First-principles data

periclase (MgO), Cᵢ, charge state +4 / DFT-r2SCAN / diagonal element of the isotropic on-site force-constant matrix of C 39.8 eV/Å²